DFT results

Q: What does transition-state theory on r2SCAN+rVV10 give for the etch step (*O)2Si(OH)2 + H2O(g) → (*O)Si(OH)3 + *OH (H2O breaking the Si-O back bond; once the site has reacted with 1 H2O) on (101) surface of α-cristobalite SiO2 with a single-silanol density of 4.9 nm⁻² (1.63 nm² cell) (remark: this method missed its lab check on barriers; a higher saddle may lie on the way)?
A: The log10 of the rate of passage through the TS in s⁻¹ per free site from the gas-phase reactant at 1 Torr and 250 °C is -4.8, the log10 of the rate of passage through the TS in s⁻¹ per free site from the gas-phase reactant at 1 Torr and 600 °C is -2.3, the log10 of the forward rate constant (s⁻¹) at 25 °C, starting from the adsorbed reactant is -10.3, the log10 of the forward rate constant (s⁻¹) at 250 °C, starting from the adsorbed reactant is -0.8 and the log10 of the forward rate constant (s⁻¹) at 600 °C, starting from the adsorbed reactant is 4.2.

Q: What does r2SCAN+rVV10 on r2SCAN geometries give for the recoil ejection of Cl from the surface of amorphous HfO2 with 6.7 OH per nm², then modified (OH replaced by Cl: 0.8 per nm²) (kick along the outward normal to the Cl atom, which has 1 Cl-Hf bond to the surface and is outermost, 1.19 nm² cell at 0 K) (remark: not checked against measurements; a learned potential made the glass)?
A: The unrelaxed removal energy of neutral Cl (all atoms fixed) is 5.83 eV.